Calculated properties

At the RPA+ on r2SCAN's orbitals level, C migration by the vacancy mechanism in Si2N2O (orthorhombic, on N's site, paired with a vacancy of N, charge 0) (remark: this method missed its lab check) shows a ΔE_m ([0 0 1] direction) of 5.61 eV.

According to hybrid DFT (HSE06), interstitial Zn (Znᵢ) diffusion in bixbyite indium oxide (2+ charge state) has a migration barrier in all three dimensions of 0.42 eV.

According to HSE06 on a learned potential's paths, Cu migration by the interstitial mechanism in SrCu2O2 in I41/amd (charge: 1, path: the easiest) has a migration energy barrier of 0.04 eV.

According to hybrid DFT (HSE06), Cl migration by the vacancy mechanism in LaAlO3 in R-3c (rhombohedral, on O's site, paired with a vacancy of O, charge +1) (remark: The final single points moved r2SCAN's barrier by +0.20 eV, so it depends on the k-points, or on which electronic state a run finds) has a barrier to migration along, but not necessarily only along, [1 1 0] of 3.58 eV and a highest transition-state energy among solute hops of 3.56 eV.

At the hybrid DFT (HSE06) level, interstitial Pt (Ptᵢ) diffusion in zinc-blende boron nitride (neutral charge state) (remark: this method missed its lab check) shows a migration energy for three-dimensional diffusion of 4.15 eV.

According to CCSD(T) embedded in RPA+, interstitial F (Fᵢ) diffusion in wurtzite gallium nitride (1- charge state) (remark: this method missed its lab check) has a ΔE_m ([0 0 1] direction) of 2.07 eV.

At the HSE06 on a learned potential's paths level, interstitial O (Oᵢ) diffusion in rutile germanium dioxide in P4₂/mnm (path: the easiest) shows a migration energy barrier of 0.33 eV.

At the DFT (r2SCAN) level, interstitial Li (Liᵢ) diffusion in corundum alumina (1+ charge state) shows a migration barrier within the (0 0 1) plane of 2.60 eV and an upper bound for the barrier height of long-range 3-D migration of 2.64 eV.